First-principles data

mercury zinc sulfide Hg3Zn4S7 (I-4m2), Va(Hg)^{0} defect (site 1 of 2), 28 atoms per supercell
functional: r²SCAN
remark: doubtful: the moment doesn't fit the electron count, so bands are partly filled on this k-mesh
net spin moment of the cell: 1.677 μB
largest spin moment on one atom: 0.249 μB

mercury tin selenide HgSnSe (Cmme), Se(Sn)^{0} defect, relative to the pure elements, supercell of 24 atoms
functional: rev-vdW-DF2
remark: doubtful: the cell's symmetry or starting geometry may have kept it from a lower structure
formation energy: 1.7 eV

Cd3SSe2 (P3m1), In substituting for Cd (site 3 of 6), 1 in 18
functional: optB86b-vdW
remark: doubtful: the moment doesn't fit the electron count, so bands are partly filled on this k-mesh
calculated widest gap near the Fermi level: 0.242 eV
calculated gap between filled and empty levels: 0.000 eV

calcium ruthenium oxide Ca2Ru2O7 (Imma), Fe(Ru) defect (site 1 of 2), 1 in every 8 substituted
functional: GGA-PBEsol
lattice constant a: 7.094 Å
lattice constant b: 9.974 Å
lattice constant c: 7.331 Å
mean distance from the doped site to its 6 nearest neighbours: 1.870 Å
change in volume per atom: -0.966 %

intermetallic SrCa3Zn2 (P4mm), Va(Ca)^{0} defect (13-fold site), 24 atoms per supercell
functional: rev-vdW-DF2
density of states within about 0.4 eV of the Fermi level: 0.919 states/eV per atom

Sc4RuPd3 (P4/mmm), (110) surface, 9.1 Å film
functional: HISS
remark: doubtful
density of states within about 0.2 eV of the Fermi level: 0.416 states/eV per atom

intermetallic TaNi2Al3 (P4/mmm), Va(Ni)^{0} defect, 24 atoms per supercell
functional: r²SCAN+rVV10
density of states within about 0.4 eV of the Fermi level: 0.344 states/eV per atom

Hf2CSe (P63/mmc)
functional: PET-MAD-S 1.6 (machine-learned potential)
bulk modulus: 154 GPa

Cs2ZrCl4Br2 (C2/m), Va(Cs)^{0} defect, relative to the pure elements, supercell of 36 atoms
functional: r²SCAN
formation energy: 5.9 eV

Os2B3 (P63/mmc), (10-10) surface, 10.1 Å film
functional: PET-MAD-S 1.6 (machine-learned potential)
surface energy: 2.9 J/m²

Mn2FeInN (P4/mmm), neutral Fe-on-In antisite, 30-atom cell
functional: r²SCAN
density of states within about 0.4 eV of the Fermi level: 0.463 states/eV per atom
spin polarisation near the Fermi level: -38.54 %
net spin moment of the cell: 57.26 μB
largest spin moment on one atom: 3.320 μB

PtTeSe4 (P-1), 2D sheet, 3-layer slab
functional: rVV10
ionization potential: 5.2 eV

Ru2Si (C2/m)
functional: PET-OMAD-S (machine-learned potential)
volume: 13 Å³ per atom

hafnium zinc carbide Hf2ZnC (Cmcm), (001) face, 6.7 Å thick layer
functional: vdW-DF3-opt1
density of states within about 0.2 eV of the Fermi level: 0.483 states/eV per atom

intermetallic Mn8Co10NiPd (I4/mmm)
functional: GGA-PBEsol
volume: 11 Å³ per atom

magnesium ruthenium oxide MgRuO4 (P2/c)
functional: r²SCAN
formation energy: -1.6 eV per atom

Ti2Pt6CuAg3 (Cm)
functional: GGA-PBEsol
density of states within about 0.4 eV of the Fermi level: 0.438 states/eV per atom
shear modulus (Hill average): 79.84 GPa
Young's modulus (Hill average): 212.6 GPa
highest zone-centre vibration of the computed cell: 237.4 cm⁻¹
energy of mixing from TiPt3Ag2 and TiPt3Cu2 in the Cmmm structure: 13.61 meV/atom
Poisson's ratio (Hill average): 0.331

intermetallic LaPtAl (Pnma), Ir(Pt) defect, 1 in every 8 substituted
functional: r²SCAN-L
remark: doubtful: it includes the strain energy of another functional's geometry
substitution energy: 0.4 eV

Hg3Mg6SeS5Te3 (P31m)
functional: r²SCAN+D3(BJ)
remark: doubtful: it includes the strain energy of another functional's geometry
energy of mixing from HgMg2Se2Te and HgMg2S2Te in the P3m1 structure: -1.490 meV/atom

TlHBr2, (100) film, about 7 Å thick (on the ordered crystal's own axes)
functional: HISS+SOC
ionization potential: 6.8 eV

LaRh2PtB (P4/mmm), neutral N interstitial, 30-atom cell
functional: HSE
density of states within about 0.4 eV of the Fermi level: 0.173 states/eV per atom

chalcopyrite zinc silicon arsenide (I-42d), In(Si) defect, 1 in every 8 substituted
functional: r²SCAN
substitution energy: 0.5 eV

lanthanum yttrium antimonide La2YSb2 (P4/mbm), (101) face, 7.7 Å thick layer
functional: r²SCAN
electron affinity: 3.2 eV

Li4OBr2 (Fmmm)
functional: LDA
volume: 14 Å³ per atom